Computed values

1. SiC (polytype 4H, P63mc) with 7.6×10²⁰ cm⁻³ of Be impurities at 1.56% occupancy of the C sublattice, neutral dopants periodically arranged on quasi-cubic sites (4 Si neighbors, symmetry 3m), undoped lattice constants from r2SCAN, SOC omitted: LAK on r²SCAN geometries (remark: not checked against measurements; another form is close in energy, and other methods may prefer it) magnetic moment per dopant atom 2 μ_B, on-site magnetic moment of beryllium 0.41 μ_B, spin magnetic moment on the atoms coordinating Be 0.40 μ_B
2. O vacancy with 2 N in place of 2 O beside it near the interface of amorphous HfO2 on monolayer MoS2, 1.1 Å from interface 1 on the amorphous HfO₂ side: HSE06+D3(BJ) (remark: one site in one model; involves a charge at which two N have bonded as N2 or its anion; the defect moves or rebonds away from this site; this method missed its lab check) isotropic hyperfine coupling constant A_iso of the 14N nucleus with the most spin density, charge state +5 23.5 MHz
3. aqueous Ge-O scission with HF₂⁻ as the etching species (Ge(OGeH₃)₂(OH)-OGeH₃ cluster for GeO₂), with 3 extra explicit water molecules and 1 M etchant, via an associative route: r²SCAN-D4/SMD//B3LYP-D4 (remark: this method missed its lab check; no saddle was found, so a constrained structure stands in for it) relative Gibbs energy of TS3 (Ge-O scission, 25 °C, separated reactants = 0) 25.4 kJ/mol
4. c-Si, Caᵢ, charge 0, spin 1, about C3v symmetry, nucleus: Ca with 10 Si at 2.56 to 2.82 Å, part of the defect and with the most spin: HSE06 (remark: probably depends on the cell's size; the isotropic part lacks core polarization) smallest-magnitude principal value of the ⁴³Ca hyperfine tensor 0.19 MHz, ⁴³Ca principal hyperfine constant A_2 (middle in magnitude) -0.29 MHz, ⁴³Ca principal hyperfine constant A_3 (largest in magnitude) -0.29 MHz